Calculated properties

Calculations on Pt5CdSb [P4/mmm] with DFT (r2SCAN) yield a ħω_p (intraband, unscreened) of 4.89 eV, an unscreened plasma energy (minimum over polarisation directions) of 4.80 eV, a negative of the ratio of the real to the imaginary part of the permittivity at 633 nm of 0.38, a solar energy absorption of an opaque layer of 33 %, a visible transmittance T_vis at a film thickness of 10 nm of 17 % and an energy width ΔE of the hyperbolic window of 0.00 eV. With r2SCAN+U, we obtain for K3CaNi2F9 [No. 164] an atomic volume of 14.2 Å³/atom. Calculations on Hf3ZrN2 [C2/m] with DFT (r2SCAN) yield a main component Vzz of the EFG tensor at Zr of 1.08 ×10²¹ V/m², an electric field gradient asymmetry η at the zirconium nucleus of 0.67, a magnitude of CQ(Zr) of 4.60 MHz and a Zr NQR frequency ν_NQR (highest line) of 1.29 MHz. Calculations on Li2CuSiS4 [Pmn21] with r2SCAN shifted to the HSE06 gap yield a RI (long-wavelength limit) of 2.58, a high-frequency relative permittivity of 6.65, an index of refraction n for 589 nm light of 1.56, a Δn (long-wavelength limit) of 0.466, a birefringence (λ = 589 nm) of 0.498 and a lowest photon energy with direct absorption coefficient α_dir ≥ 1 μm⁻¹ of 1.27 eV. With DFT (r2SCAN), we obtain for Y5Zn2Ga [I4/mcm] a net magnetization of 0.05 Bohr magnetons per atom. With DFT (r2SCAN), we obtain for ZrTi [No. 51] a smallest titanium–titanium separation d_min of 2.99 Å and a shortest Zr–Ti bond length of 3.00 Å. With DFT (r2SCAN), we obtain for Ni3Zn2Al [No. 123] an energy width ΔE of the hyperbolic window of 0.00 eV and an interband ε2 averaged over 800–2500 nm of 18. With DFT (r2SCAN), we obtain for W3Fe [No. 65] a main component Vzz of the EFG tensor at Fe of -2.76 ×10²¹ V/m² and an electric field gradient asymmetry η at the iron nucleus of 0.26. Calculations on Ac2FeN3 [No. 71] with DFT (r2SCAN) yield a per-atom electron population of the occupied N(2p) states of 3.9 and an occupied N 2p band centre relative to the VBM of -2.09 eV. Calculations on BaCa3Se4 [No. 194] with r2SCAN+rVV10 yield a conduction-band effective mass of 0.55 m_0. Calculations on Rb2Pt3USe6 [No. 69] with r2SCAN+rVV10 yield a me*[100] of 1.1 m_0, an electron effective mass along c of 1.6 m_0 and an electron effective mass along [010] of 46 m_0. Calculations on Na2O2·8H2O [C2/c] with r2SCAN+SOC yield an electronic band gap at the r2SCAN+SOC level of 4.40 eV.